Calculated properties

Task: estimate the HSE06 result for a sodium-for-tantalum substitution in CuAl2-type Ta2Ni in I4/mcm, No. 140 (1 of 16 replaced).
Answer: electronic DOS in a window of about ±0.4 eV centered on the Fermi energy 0.663 states/eV per atom

Task: estimate the BEEF-vdW result for TiNbMnRu in P4mm, No. 99.
Answer: electronic DOS in a window of about ±0.4 eV centered on the Fermi energy 0.415 states/eV per atom

Q: What does r2SCAN give for the neutral tantalum vacancy in Ta2Pd9Ga in P4/mmm, No. 123 (simulation box of 24 atoms)?
A: The electronic DOS in a window of about ±0.4 eV centered on the Fermi energy is 0.502 states/eV per atom.

Task: estimate the PBEsol result for a neutral interstitial oxygen atom in TiNb2Al9 in Fmmm, No. 69 (simulation box of 36 atoms).
Answer: electronic DOS in a window of about ±0.4 eV centered on the Fermi energy 0.318 states/eV per atom

Task: estimate the LDA result for BaIrNiZn in R3m, No. 160.
Answer: electronic DOS in a window of about ±0.4 eV centered on the Fermi energy 0.736 states/eV per atom

Q: What does HISS give for the neutral platinum vacancy (next to 6 Mg and 6 Pt) in MgPt2 in I41/amd, No. 141 (simulation box of 24 atoms)?
A: The electronic DOS in a window of about ±0.4 eV centered on the Fermi energy is 0.297 states/eV per atom.

Task: estimate the r²SCAN+SOC result for a cadmium-for-magnesium substitution in Mg2Rh5ZnB2 in P4/mbm, No. 127 (1 of 8 replaced).
Answer: electronic DOS in a window of about ±0.4 eV centered on the Fermi energy 0.319 states/eV per atom

Q: What does r²SCAN+SOC give for Hf5MoSi4 in P4/m, No. 83?
A: The electronic DOS in a window of about ±0.4 eV centered on the Fermi energy is 0.434 states/eV per atom.

Task: estimate the r²SCAN+rVV10 result for TaNb3N4 in Pmm2, No. 25.
Answer: electronic DOS in a window of about ±0.4 eV centered on the Fermi energy 0.188 states/eV per atom

Task: estimate the rev-vdW-DF2 result for MgPd2 in Pnma, No. 62.
Answer: electronic DOS in a window of about ±0.4 eV centered on the Fermi energy 0.369 states/eV per atom

Q: What does r2SCAN give for a neutral hafnium-on-zirconium antisite defect in Hf3Zr3PdSb2 in P31m, No. 157 (simulation box of 27 atoms)?
A: The electronic DOS in a window of about ±0.4 eV centered on the Fermi energy is 0.603 states/eV per atom.

Q: What does BEEF-vdW give for a bismuth-for-scandium substitution (11-fold site) in Sc4TeSe in P21/m, No. 11 (1 of 16 replaced)?
A: The electronic DOS in a window of about ±0.4 eV centered on the Fermi energy is 0.948 states/eV per atom.

Q: What does HSE06 give for a germanium-for-silicon substitution in ScZr4TiSi4 in P4/m, No. 83 (1 of 16 replaced)?
A: The electronic DOS in a window of about ±0.4 eV centered on the Fermi energy is 0.611 states/eV per atom.

Q: What does BEEF-vdW give for a neutral ruthenium-on-niobium antisite defect in Y3NbRu4 in P4/mmm, No. 123 (simulation box of 32 atoms)?
A: The electronic DOS in a window of about ±0.4 eV centered on the Fermi energy is 0.725 states/eV per atom.

Task: estimate the PBEsol result for a platinum-for-gold substitution in CaY2Au2CuIn3 in Cm, No. 8 (1 of 6 replaced).
Answer: electronic DOS in a window of about ±0.4 eV centered on the Fermi energy 0.485 states/eV per atom

Task: estimate the HSE06 result for a rhodium-for-palladium substitution in A15 V3Pd (1 of 8 replaced).
Answer: electronic DOS in a window of about ±0.4 eV centered on the Fermi energy 0.866 states/eV per atom